Task: estimate the transition-state theory on optB88-vdW//r²SCAN+rVV10 (no better than guessing on published processes) result for the initial uptake of (2,4-dimethylpentadienyl)(ethylcyclopentadienyl)ruthenium with no inhibitor on clean W(110) compared with amorphous SiO2 with an OH density of 4.1 nm⁻² (precursor at 10 Pa) (remark: r2SCAN+rVV10 missed its lab check on sticking probabilities; first steps on ideal surfaces, not a film's selectivity; one patch of a glass that a learned potential made; the limits are for a further step that takes 1 s or no time; the slab has a lower form; this approach missed its lab check on selectivity; uptake on SiO2 is rough; uptake on W(110) may be too high).
Answer: lower limit of log10 r_uptake(W(110)) − log10 r_uptake(SiO2) at 150 °C 0.0 and upper limit of the common logarithm of the uptake rate on W(110) divided by that on SiO2, 150 °C 4.3